Simulation summary

β-FeSO₄; r²SCAN; total magnetic moment per atom 0.00 Bohr magnetons per atom